Computed values

[r²SCAN] Ru3Ni (P4/mmm, No. 123): E_form = 0.17 eV atom⁻¹